Computed values

According to GGA-PBEsol, CoFeMn2 in No. 71 (+1.6% isotropic strain within the (001) plane) (remark: doubtful) has a magnetic moment per atom of 1.67 Bohr magnetons per atom.
At the SCAN level, zinc-blende hafnium(IV) carbide shows a V/N of 15.6 Å³/atom.
According to GGA-PBE, NiAs-type BaO in P63/mmc (+0.5% biaxial strain in the (0001) plane) has a calculated Eg of 2.50 eV. Experiment gives unstrained BaO (Fm-3m) a band gap of 4.2 eV (single crystal).
At the GGA-PBE level, ordered CuIn0.5Ga0.5O2 in No. 164 shows a CBM effective mass of 0.44 mₑ.